- Ca4SbS2 [Cmcm]: r2SCAN+rVV10 electron effective mass along a 0.23 m₀, electron effective mass m$_e$* along the b direction 0.47 m₀, effective electron mass in the c direction 1.2 m₀
- Dy$_3$SbO$_3$ [C2/m]: r²SCAN electron effective mass along a direction 4° from [101] 1.6 m₀, electron effective mass m$_e$* along the b direction 2.5 m₀, electron effective mass along a direction 3° from [10−1] 9.3 m₀
- BaAg$_2$PuCl$_8$ [P-1]: r2SCAN+rVV10 electron effective mass along a direction 17° from [110] 50 m₀
- LaZn$_3$As$_3$ [Ama2]: r²SCAN electron effective mass m$_e$* along the b direction 0.37 m₀, effective electron mass in the c direction 0.57 m₀, electron effective mass along a 0.75 m₀
- GaS2 [P-1]: r2SCAN+rVV10 electron effective mass along a 0.21 m₀, electron effective mass m$_e$* (36° off the b-axis) 0.65 m₀, effective electron mass at 36° to the ab-plane normal 1.9 m₀
- K$_6$OBr$_2$Cl$_2$ [C2/m]: r2SCAN+rVV10 electron effective mass m$_e$* along the b direction 0.53 m₀, electron effective mass at 9° from the a axis 0.58 m₀, effective electron mass at 9° to the ab-plane normal 0.63 m₀
- Cs$_3$La$_2$AcSe$_6$ [C2/m]: r2SCAN+rVV10 effective electron mass at 5° to the ab-plane normal 0.61 m₀, electron mass transverse to that direction 0.54 m₀
- NaSrRuO$_4$ [I4mm]: r²SCAN in-plane electron effective mass m*$_{ab}$ 0.18 m₀
- CaNi$_2$Fe(PO$_4$)$_3$ [Imma]: r2SCAN+U electron effective mass along a 22 m₀, effective electron mass in the c direction 36 m₀
- TeBr$_4$ (tellurium tetrabromide) [C2/c]: r2SCAN+rVV10 electron effective mass along a direction 9° from [101] 0.77 m₀, electron effective mass along a direction 23° from [10−1] 2.6 m₀, electron effective mass m$_e$* along the b direction 5.7 m₀
- BaSbO$_2$I [Cmcm]: r2SCAN+rVV10 effective electron mass in the c direction 0.58 m₀, electron effective mass m$_e$* along the b direction 0.73 m₀, electron effective mass along a 0.92 m₀
- Na$_2$TiSb$_2$S$_6$ [C2/m]: r²SCAN electron effective mass along a 2.2 m₀, electron effective mass m$_e$* along the b direction 3.1 m₀, effective mass of electrons along the ab-plane normal 20 m₀
- AgIrS$_2$ [P2/c]: r²SCAN m$_e$* at 19° from c 0.28 m₀, effective electron mass at 19° to the a* axis 0.35 m₀, electron effective mass m$_e$* along the b direction 0.46 m₀
- CsCrP$_2$TeS$_6$ [C2]: r2SCAN+rVV10 electron effective mass m$_e$* along the b direction 2.2 m₀, electron effective mass along a 9.3 m₀
- C$_{15}$H$_{22}$O$_2$ [C2]: r2SCAN+rVV10 effective electron mass at 3° to the a* axis 5.4 m₀, electron effective mass m$_e$* along the b direction 14 m₀, m$_e$* at 3° from c 28 m₀
- CsK2Au3 [P4/mmm]: r²SCAN in-plane electron effective mass m*$_{ab}$ 0.22 m₀, effective electron mass in the c direction 0.53 m₀
- Rb$_3$LiPa$_2$S$_6$ [C2/m]: r2SCAN+rVV10 effective electron mass at 5° to the ab-plane normal 2.4 m₀, electron effective mass at 5° from the a axis 4.1 m₀, electron effective mass m$_e$* along the b direction 4.7 m₀
- Tl2HfBr5Cl [I4mm]: r2SCAN+rVV10 in-plane electron effective mass m*$_{ab}$ 1.0 m₀, effective electron mass in the c direction 5.2 m₀
- Gd2GeWO8 [I-4]: r²SCAN in-plane electron effective mass m*$_{ab}$ 1.9 m₀
- CaLuF$_5$ [C2/c]: r²SCAN m$_e$* at 6° from c 0.87 m₀, electron mass transverse to that direction 0.70 m₀
- La$_2$Br$_5$Cl [Pm]: r2SCAN+rVV10 effective electron mass at 5° to the ab-plane normal 28 m₀, electron effective mass at 5° from the a axis 32 m₀
- Na$_2$AcPuSe$_4$ [P2/m]: r2SCAN+rVV10 electron effective mass m$_e$* along the b direction 5.9 m₀, electron effective mass at 15° from the a axis 10 m₀, effective electron mass at 15° to the ab-plane normal 16 m₀
- C$_4$H$_{14}$N$_{12}$O$_2$ [P2$_1$/c]: r2SCAN+rVV10 effective electron mass at 14° to the ab-plane normal 4.0 m₀, electron effective mass m$_e$* along the b direction 7.9 m₀, electron effective mass at 14° from the a axis 17 m₀
- C$_4$H$_{12}$BN [P-1]: r2SCAN+rVV10 electron effective mass along a direction 30° from [1−11] 0.81 m₀, electron effective mass along a direction 16° from [011] 2.3 m₀, electron effective mass along a direction 22° from [11−1] 2.9 m₀